Simulation summary

compound	space group	system	theory	remark	result
orthorhombic Hg2ZnS3	Cmc21, No. 36	-	r2SCAN+D3(BJ)+SOC	-	directional harmonic mean hole mass ⟨1/mh*⟩⁻¹ 0.243 mₑ
NbW3Al2N6	R3	C substituting for N (site 3 of 4), 16.7% C	MGGAC	-	mean density of states in a window of roughly ±0.4 eV centred on EF 0.321 states/eV per atom
triclinic Pb8Sn2S5Se5	P-1, No. 2	Sb on the Sn site, 1 in 4	HSE06	doubtful: it includes the strain energy of another functional's geometry	energy of substitution 1.16 eV
BaAuGa2	Cmcm	(001) surface, 10.8 Å film	PBEsol	-	mean density of states in a window of roughly ±0.2 eV centred on EF 0.770 states/eV per atom
(010)-oriented monoclinic Y8Zn2In surface	C2/m, No. 12	7.7 Å film	HSE06	-	mean density of states in a window of roughly ±0.2 eV centred on EF 0.981 states/eV per atom
CaRuO3	-	(001) film, about 8 Å thick, with Se for the outermost O	optPBE-vdW	-	magnetic moment per atom 0.11 μ_B/atom
A15 Nb3In	-	Ni on the In site, 1 in 8	PBEsol	-	mean density of states in a window of roughly ±0.4 eV centred on EF 1.269 states/eV per atom
IrZn2Ge	P63/mmc	(0001) surface, 8.2 Å film	r2SCAN+rVV10	doubtful: it includes the strain energy of another functional's geometry	γ_surf 1.40 J/m²
monoclinic ZrCu7Al5	Cm, No. 8	neutral Al monovacancy (next to 4 Al, 6 Cu and 2 Zr), 26-atom cell	HSE06	-	mean density of states in a window of roughly ±0.4 eV centred on EF 0.320 states/eV per atom
orthorhombic KTl2Br3	Immm, No. 71	-	mBEEF	doubtful	electron band mass 0.54 mₑ
orthorhombic YSc6GaN8	Pmm2, No. 25	neutral Sc monovacancy (site 3 of 6), 32-atom cell	r²SCAN	-	mean outward displacement of first-shell atoms from the defect site 0.188 Å; max. displacement of host atoms 0.484 Å
monoclinic BaSrAs4F16	C2/m, No. 12	-	r2SCAN+D3(BJ)	-	mean atomic volume 15.2 Å³ per atom
Ta2CoAl3	R-3m	neutral Al-on-Ta antisite, 24-atom cell	N12	-	mean density of states in a window of roughly ±0.4 eV centred on EF 0.686 states/eV per atom
monoclinic InGa3Sb4	Pm, No. 6	Sn on the Ga site (site 2 of 3), 1 in 12	MACE-MPA-0 (machine-learned potential)	-	energy of substitution 0.43 eV
trigonal Ti9Zn3CN2	P-3m1, No. 164	-	HSE06	-	theoretical bandgap 0.00 eV
(001)-oriented orthorhombic LaNiGe2 surface	Cmcm, No. 63	8.4 Å film	r²SCAN	-	mean density of states in a window of roughly ±0.2 eV centred on EF 0.514 states/eV per atom
TaCo2Al5	P2/m	-	HISS	-	mean density of states in a window of roughly ±0.4 eV centred on EF 0.298 states/eV per atom
monoclinic Si3CN4	Pm, No. 6	-	vdW-DF3-opt1	-	electron band mass 0.53 mₑ
TaMo6	R-3	Nb substituting for Ta, 1 in 5	PBEsol	-	energy of substitution 0.08 eV
monoclinic Y2Pt6Al	C2/m, No. 12	-	PBEsol	-	lowest zone-center optical phonon frequency (negative if imaginary) 54.87 1/cm
rhombohedral Sc4TlIn3Se8	R-3m, No. 166	-	PBEsol	-	theoretical bandgap 0.00 eV
trigonal Mn2GeI6	P-31m, No. 162	-	LDA (VWN)	not the ground state	largest local magnetic moment (spin contribution) 4.426 Bohr magnetons
HfFeB4	Cmmm	(110) surface, 11.1 Å film	PBEsol	-	work function Φ 5.38 eV
orthorhombic VMo2TaS8	Pmm2, No. 25	Bi on the Mo site (site 2 of 2), 1 in 4	rVV10	-	mean density of states in a window of roughly ±0.4 eV centred on EF 0.481 states/eV per atom